Simulation summary

ZnInGaO₄ in R3m, K_In defect, chemical potentials referenced to the elemental phases
functional: r²SCAN with HSE06 band edges
remark: not checked against measurements
E_form (EF at midgap): 4.71 eV
lowest-formation-energy charge state at midgap: -2 e

gas-phase ligand-exchange reaction ScCl₃ + Al(CH₃)₃ → Sc(CH₃)Cl₂ + Al(CH₃)₂Cl
functional: collision-limit rate theory on ωB97M-V//ωB97X-D3(BJ)
remark: not checked against measurements; no saddle was found, and the real rate may be far lower; the pair may be trapped as a complex
log10 of an upper bound on the fraction of collisions that lead to reaction at 100 °C in the high-pressure limit: -4.4
log10 of an upper bound on the fraction of collisions that lead to reaction at 200 °C in the high-pressure limit: -3.2
log10 of an upper bound on the fraction of collisions that lead to reaction at 300 °C in the high-pressure limit: -2.4
log10 of an upper bound on the fraction of collisions that lead to reaction at 400 °C in the high-pressure limit: -1.8

surface reaction SiClI₂_ads → SiI₂_ads + Cl_ads on NiSi(111), Ni/Si termination
functional: optB88-vdW//rev-vdW-DF2
remark: not checked against measurements; the surface itself rearranges; a bond is so stretched that an adsorbate may be little more than its pieces
reaction energy E_rxn, non-interacting separate adsorbates: -0.63 eV

aqueous-phase transformation of octahedral [TiCl₅(H₂O)]⁻ (S = 0) into trigonal bipyramidal [TiCl₅]⁻ (S = 0), balanced with H2O(l)
functional: PBE0-D3(BJ)/SMD//B3LYP-D4 with no outer waters
remark: not checked against measurements
standard free energy change ΔG° at 25 °C: 12.2 kJ mol⁻¹

amorphous Ti54B36N10, melt-quenched
functional: r²SCAN on PBEsol geometries
remark: some light atoms bonded to each other; a learned potential made the glass
DOS at EF: 0.55 states/(eV atom)

gas-phase dissociative electron attachment e⁻ + GaMe(NH2)2 → Ga(NH2)2⁻ + CH3
functional: B2GP-PLYP-D3(BJ)//ωB97X-D3(BJ)
remark: not checked against measurements
thermochemical onset at 0 K: 1.91 eV

a 6-atom Rh cluster on Ta(110), unreacted with the surface
functional: DFT-PBEsol
remark: the same calculation in r2SCAN+rVV10 missed its lab check
energy of the heaped or upright form less the flat-lying form: 3.15 eV

one Au atom on free-standing monolayer 1H-MoS2 with two neighbouring empty S columns
functional: RPBE on r²SCAN+rVV10 geometries
remark: the same calculation in r2SCAN+rVV10 missed its lab check
Eb at the lowest-energy site, relative to the free atom (positive = bound): 2.22 eV
saddle-point energy for permeation relative to the free atom: 0.54 eV
energy of the most strongly bound site measured from the adatom state on the pristine sheet: -1.89 eV
transition-state energy of through-layer migration, adatom on the pristine layer as reference: 0.87 eV

isolated slab with 6 metal-atom layers built from bulk P21/c HfO₂ in the (001) orientation, after adsorption of 4 H₂O per 26 Å² on each of the two surfaces
functional: r²SCAN+rVV10
remark: this method missed its lab check
surface energy per unit area (mean of both faces, relative to the crystal and free H2O at 0 K): -1.04 J/m2
average adsorption energy E_ads per H₂O molecule, referenced to the clean slab (negative if favourable): -1.265 eV

bilayer H-MoTe₂ with 3R-type AbA BcB stacking, biaxial strain of -2%, stacking sequence read from the bottom up, capital letters denote anions
functional: rev-vdW-DF2
remark: not checked against measurements
electrostatic potential difference (vacuum above minus vacuum below): -47.0 mV
in-plane rigid-layer mode frequency: 15.5 1/cm
ω_LBM (rigid layers): 24.2 1/cm
ΔEVB at K (two highest valence bands): 56 meV
interlayer electrostatic potential difference (top minus bottom, averaged over each layer's atoms): -43.4 mV

a-InGaZnO (In:Ga:Zn = 1:3:6), O atom (bonded to 1 In and 3 Zn; 3.08 Å from the defect) at an O vacancy holding one H (charge +1; as H on metal; the missing O was bonded to 1 Ga and 3 Zn; nearest metals Zn at 1.7 Å, Zn at 1.9 Å, Zn at 2.2 Å, Ga at 2.9 Å and Zn at 2.9 Å)
functional: DFT-r2SCAN
remark: such values missed their lab check; a learned potential made the glass
C_Q (e²qQ/h) of ¹⁷O: 2.15 MHz
electric-field-gradient (EFG) asymmetry η: 0.44

aqueous [VOF5]²⁻, octahedral, singlet
functional: B3LYP-D4/C-PCM with no outer waters
smallest bond length between V and F: 1.851 Å
maximum bond length r_max(V–F): 2.023 Å
bond length R(V–O_oxo): 1.598 Å